Computed values

| formula | symmetry | theory | result | observed |
|---|---|---|---|---|
| K2O | No. 74 | HSE06 | calculated Eg^dir 1.20 eV; density ρ 1.19 g/cm^3; energy relative to the most stable decomposition products 147 meV/atom | K2O (cubic, Fm-3m): density = 2.32 g/cm³ (293 K, listed as specific gravity) |
| Sr2LaCl7 | No. 11 | HSE06 | calculated Eg^dir 6.11 eV | - |